DFT results

Crystal  Space group  System  Functional  Remark  Surface energy [J/m²]
(110)-oriented Pd3V2 surface  I4/mmm, #139  t_film = 5.7 Å  HISS  doubtful: it includes the strain energy of another functional's geometry  1.94
Zn2ZrGe2  Cmcm  (001) surface, 9.5 Å film  r2SCAN meta-GGA  -  1.30
(100)-oriented Fe5B2 surface  Cmmm, #65  t_film = 7.2 Å  r2SCAN meta-GGA  -  3.02
(110)-oriented AuNiTaTi surface  P4mm, #99  t_film = 9.0 Å  r2SCAN meta-GGA  -  2.08
(10-11)-oriented Zr4Hf2Sc surface  R-3m, #166  t_film = 8.2 Å  DFT (PBEsol)  -  1.77
Mg2GeO4  Pbam  (110) surface, 8.9 Å film  r2SCAN meta-GGA  -  1.88
(100)-oriented InZrSc surface  I4mm, #107  t_film = 4.9 Å  DFT (PBEsol)  -  1.61
(10-10)-oriented beta-Nb2C surface  -  t_film = 20.2 Å  DFT (PBEsol)  -  3.29
(101)-oriented Al5Pt4Rh surface  P4/m, #83  t_film = 5.6 Å  MACE-MPA-0 (machine-learned potential)  -  1.45
(010)-oriented Zr4BTe4 surface  C2/m, #12  t_film = 3.7 Å  N12  doubtful: it includes the strain energy of another functional's geometry  1.02
Rh3Sn  P63/mmc  (10-10) surface, 4.8 Å film  r²SCAN+SOC  -  1.51
CoPdNi4  P3m1  (11-20) surface, 7.6 Å film  r2SCAN meta-GGA  doubtful: it includes the strain energy of another functional's geometry  2.05
(001)-oriented Rh2Cr surface  I4/mmm, #139  t_film = 11.0 Å  MS-PBEl  doubtful: it includes the strain energy of another functional's geometry  2.18
(100)-oriented PtHfSr surface  P4/nmm, #129  t_film = 9.3 Å  DFT-LDA  doubtful: it includes the strain energy of another functional's geometry  1.45
Ag4Cu  P4/nmm  (101) surface, 11.3 Å film  HSE06 hybrid DFT  doubtful: it includes the strain energy of another functional's geometry  0.92
(100)-oriented MnCuSrGe2 surface  I-4m2, #119  t_film = 4.2 Å  DFT (PBEsol)  -  1.16
Zr5Fe4Rh  P4/mmm  (110) surface, 4.5 Å film  r2SCAN meta-GGA  -  1.68
AgCu9  Cmmm  (100) surface, 5.5 Å film  DFT (PBEsol)  -  1.70
(001)-oriented Mo2V surface  I4/mmm, #139  t_film = 9.2 Å  PET-OMat-S (machine-learned potential)  -  3.35
(001)-oriented Pd4Ti surface  I4/m, #87  t_film = 5.8 Å  HSE06 hybrid DFT  doubtful: it includes the strain energy of another functional's geometry  1.59
(010)-oriented VMgO3 surface  Cmcm, #63  t_film = 20.3 Å  r2SCAN meta-GGA  -  0.88
(110)-oriented Au2MgCa surface  P4/mmm, #123  t_film = 12.1 Å  rVV10  doubtful: it includes the strain energy of another functional's geometry  0.81
(10-10)-oriented GaNiPtSc surface  P63mc, #186  t_film = 14.4 Å  SevenNet-l3i5 (machine-learned potential)  -  1.68
Rh2NiAl4  R-3m  (11-20) surface, 10.3 Å film  DFT (PBEsol)  -  1.88